We ran optB88-vdW on rev-vdW-DF2 geometries on an ordered monolayer of the sulfonic acid C4H10O3S (R-SO3H → RSO3* + H*, R = butyl, H* on a surface anion) on rutile TiO2, clean (110) surface (surface density 5.23 molecules per nm², 2 in each cell) (remark: this kind of calculation missed its lab check; sensitive to the slab's thickness; such changes were mostly too negative; not every molecule is bonded to the surface; protons moved, so the layer isn't quite the equation's product) and found that its work function shift relative to the uncoated surface, from the vacuum potential step in the absence of band bending is -1.29 eV.